compound	symmetry	case	theory	remark	result
BaSrF4	P4/mmm	-	MS1	-	ΔE$_f$ -3.95 eV per atom
Cs$_2$NaAlBrF$_5$	#107	-	PBEsol	-	CBM effective mass 0.47 m0
Zn$_2$AlBiO$_6$	#146	-3% biaxial strain in the (11-20) plane	PBEsol	-	calculated bandgap energy 0.83 eV
Au2CrO2	P-3m1	-0.5% biaxial strain in the (0001) plane	LDA	-	spin polarization near the Fermi level 86.14 %; largest single-site spin moment (m$_{max}$) 2.485 μ_B
Y3NiCu2Al3	P-62m	-	TM	doubtful: it includes the strain energy of another functional's geometry	ΔE$_f$ -0.48 eV per atom
MgCuP	F-43m	-	RPA@r²SCAN	-	ΔE$_f$ -0.47 eV per atom
CuAl$_2$AsS$_2$	#119	-	PET-OMat-S (machine-learned potential)	-	lowest Γ-point phonon frequency excluding acoustic modes (imaginary reported as negative) 77.53 cm^-1
TaTiNb4Si4	P4/m	-	WC	doubtful: it includes the strain energy of another functional's geometry	ΔE$_f$ -0.74 eV per atom
TaNiGe	#189	-	PBEsol	-	elastic stiffness c33 305.8 GPa; elastic stiffness c44 131.7 GPa; Voigt-Reuss-Hill Poisson ratio ν$_{VRH}$ 0.300; polycrystalline longitudinal sound velocity 5.283 km s⁻¹; polycrystalline transverse sound velocity 2.823 km s⁻¹; Debye temperature (elastic) 390.5 K
ordered Mg$_{0.5}$Hg$_{0.5}$S	#122	-	PBEsol	-	calculated bandgap energy 1.24 eV
HfS$_2$	#166	-	vdW-DF3-opt1	-	lowest Γ-point phonon frequency excluding acoustic modes (imaginary reported as negative) 150.6 cm^-1
ordered Mg$_{0.5}$Zn$_{0.5}$Se	#160	-	PET-OMat-S (machine-learned potential)	-	lowest Γ-point phonon frequency excluding acoustic modes (imaginary reported as negative) 53.16 cm^-1; lattice thermal conductivity (κ$_{xx}$ + κ$_{yy}$ + κ$_{zz}$)/3 at 300 K 11.36 W/(m K); in-plane (⊥ c) lattice thermal conductivity at 300 K 11.71 W/(m K); lattice thermal conductivity κ$_L$ along c at 300 K 10.65 W/(m K); average lattice thermal conductivity of the isotopically pure crystal at 300 K 11.98 W/(m K)